When the Mössbauer signal from 119Sn nuclei in cubic Sc12Co6Sn (Im-3, No. 204) is calculated with DFT (r2SCAN), the isomer shift against CaSnO3 or SnO2 (Sn) is 1.62 mm/s and the quadrupole splitting (Sn) is 0.00 mm/s.
We ran DFT (r2SCAN) on orthorhombic Pd8AlGe2 (Immm, No. 71) and found that its states at the Fermi level is 0.29 per eV per atom.
When monoclinic Sb2AsS2 (C2/m, No. 12) is calculated with r2SCAN+rVV10, the mean Bader charge (Sb) is 0.99 e, the mean Bader charge (As) is -0.25 e and the mean Bader charge (S) is -0.87 e.
We ran DFT (r2SCAN) on hexagonal V6Ge2P (P-62m, No. 189) and found that its reflectance (450 nm) is 52 %, its reflectance (550 nm) is 57 %, its reflectance (633 nm) is 59 % and its reflectance (650 nm) is 59 %.
When tetragonal Y2NbIr4Ga3 (P-4m2, No. 115) is calculated with DFT (r2SCAN), the formation energy is -0.78 eV per atom.
We ran DFT (r2SCAN) on Hf8Zr3 (R-3m) and found that its absorption of a small sphere in water (400 to 700 nm) is 18 μm²/μm³ and its absorption of a small sphere in water (700 to 1350 nm) is 5.2 μm²/μm³.
When tetragonal YGa5Al (P4/mmm, No. 123) is calculated with DFT (r2SCAN), the bulk modulus is 68 GPa.
We ran r2SCAN+rVV10 on BaSe3 (Pc) and found that its nearest neighbours (Se–Se) is 2.37 Å and its nearest neighbours (Ba–Se) is 3.24 Å.